Simulation summary

B2S2O9 (C2), sheet, 3 layers by r²SCAN+D3(BJ) → calculated energy gap 7.86 eV
Pd3AgZn (C2/m), neutral Ag vacancy, 30-atom cell by r²SCAN+D3(BJ) → D(E) averaged from about 0.4 eV below to about 0.4 eV above E$_F$ 0.427 states/eV per atom
InSiTe$_3$ (#162), Ir-on-Si substitution, 1 in every 6 substituted by optPBE-vdW → calculated energy of the lowest unoccupied state relative to the highest occupied state 0.000 eV
Mg4Zn3 (P6/mmm), In substituting for Mg (14-fold site), 1 in 24 by r2SCAN meta-GGA → a-axis lattice constant 5.146 Å, cell length c 5.595 Å, ⟨d$_{NN}$⟩ (dopant site, 14-fold coordination) 3.098 Å, ΔV$_{atom}$/V$_{atom}$ 0.395 %
Ta2Ru3Co3 (P-4m2), Nb substituting for Ta (next to 8 Co and 4 Ru), 1 in 8 by DFT (PBEsol) → substitution energy E$_{sub}$ 0.24 eV
Cd2ZnSe3 (P31m), (10-10) surface, 18.8 Å film by HISS → VBM depth below vacuum 6.60 eV
Al$_4$Cr (#87) by r2SCAN meta-GGA (remark: doubtful: it relaxed to a cell whose proportions differ from the given one's by over 8%; without LO-TO splitting) → maximum zone-center phonon frequency (no LO-TO splitting) 349 cm^-1
N$_6$NbTi$_3$Zr$_2$ (#6), neutral Zr-on-Ti antisite (site 1 of 3), relative to the pure elements, supercell of 24 atoms by rev-vdW-DF2 (remark: doubtful: it includes the strain energy of another functional's geometry) → energy of formation 0.04 eV
Ag2InGaSeTe3 (P1) by MACE-MPA-0 (machine-learned potential) → formation enthalpy -0.35 eV per atom
Ti2AlN (P63/mmc), Co substituting for Al, 1 in 8 by HSE06 hybrid DFT (remark: doubtful: it includes the strain energy of another functional's geometry) → substitution energy E$_{sub}$ 2.06 eV
C$_2$Ga$_2$Mo$_3$V (#156), neutral Mo-on-vanadium antisite, relative to the pure elements, supercell of 32 atoms by DFT (PBEsol) → energy of formation 0.84 eV
MoO$_6$Y$_3$ (#148), W-on-Mo substitution (site 2 of 2), 1 in every 4 substituted by HISS → calculated widest band gap in the vicinity of the Fermi level 3.219 eV, calculated energy of the lowest unoccupied state relative to the highest occupied state 3.219 eV, maximum site-projected spin moment 2.050 μ_B
Ag$_5$Pt$_7$ (#25), Au-on-Pt substitution (site 1 of 5), 1 in every 21 substituted by HSE06 hybrid DFT → substitution energy E$_{sub}$ -0.03 eV
matlockite-type cerium(III) oxychloride, (100) surface plane, 4.0 Å slab by PBEsol+U → maximum site-projected spin moment 0.987 μ_B
Pt3Ag (I4/mmm), Mg substituting for Ag, 1 in 8 by r²SCAN+SOC (remark: doubtful: it includes the strain energy of another functional's geometry) → substitution energy E$_{sub}$ -2.35 eV
IrMnMoSi (#216), (110) surface plane, 8.4 Å slab by r2SCAN meta-GGA (remark: doubtful) → work function φ 4.59 eV
Al2BP2As (I-4m2), (100) surface, 9.1 Å film by r2SCAN meta-GGA → surface energy σ 0.86 J m⁻²
PSSc$_4$Se$_2$ (#10) by vdW-DF-cx → D(E) averaged from about 0.4 eV below to about 0.4 eV above E$_F$ 0.471 states/eV per atom
FeGaV, (110) thin film, thickness ≈ 10 Å, Zn substituted for the outermost Ga by DFT (PBEsol) → average nearest-neighbor distance 2.334 Å, thickness between the outermost atoms 8.566 Å, d$_{NN}$ between a substituted site and the rest of the film 2.572 Å
Ca$_2$SiS$_4$ (calcium thiosilicate) (#70), (001) surface plane, 11.2 Å slab by r2SCAN meta-GGA → calculated min. direct gap 3.129 eV
GaAl3As2Sb2 (P3m1), (11-20) surface, 6.3 Å film by DFT (PBEsol) → calculated energy gap 0.50 eV
CN$_2$Zr$_3$ (#187), neutral C self-interstitial, 36-atom simulation cell by DFT (PBEsol) → D(E) averaged from about 0.4 eV below to about 0.4 eV above E$_F$ 0.272 states/eV per atom
InNTi$_2$ MAX phase, As-on-In substitution, with 25% arsenic by HSE06 hybrid DFT → D(E) averaged from about 0.4 eV below to about 0.4 eV above E$_F$ 0.385 states/eV per atom
ScGe (scandium monogermanide) (#15), As-on-Ge substitution, 1 in every 14 substituted by HSE06 hybrid DFT → D(E) averaged from about 0.4 eV below to about 0.4 eV above E$_F$ 0.377 states/eV per atom
BaCa$_2$Sn (#63), (001) surface plane, 13.5 Å slab by r2SCAN meta-GGA → D(E) averaged from about 0.2 eV below to about 0.2 eV above E$_F$ 0.916 states/eV per atom
AlCaSi (#109), Sb-on-Si substitution, 1 in every 10 substituted by r2SCAN meta-GGA → D(E) averaged from about 0.4 eV below to about 0.4 eV above E$_F$ 0.304 states/eV per atom
CdNa$_2$STe (#156), (11-20) surface plane, 4.6 Å slab by r2SCAN meta-GGA → calculated min. direct gap 2.484 eV
Cd$_7$HgS$_2$Se$_6$ (#156), neutral vacancy on the S sublattice (next to 4 Cd), relative to the pure elements, supercell of 32 atoms by GAM (remark: doubtful: it includes the strain energy of another functional's geometry) → energy of formation 1.98 eV
Au$_2$Ca$_2$PSb (#156), (11-20) surface plane, 8.9 Å slab by vdW-DF3-opt2 (remark: doubtful: it includes the strain energy of another functional's geometry) → surface energy σ 0.77 J m⁻²
TaIr2Cu (I4/mmm), (100) surface, 4.0 Å film by HSE06 hybrid DFT → D(E) averaged from about 0.2 eV below to about 0.2 eV above E$_F$ 0.573 states/eV per atom
AgCl$_6$CsSn (#149), (11-20) surface plane, 6.8 Å slab by DFT (PBEsol) → average nearest-neighbor distance 2.464 Å, extent of the slab's atomic coordinates along the surface normal 5.739 Å, smallest interatomic separation 2.311 Å
AuFe$_2$Hf$_5$ (#140), neutral vacancy on the Au sublattice, relative to the pure elements, supercell of 32 atoms by rev-vdW-DF2 (remark: doubtful: it includes the strain energy of another functional's geometry) → energy of formation 2.82 eV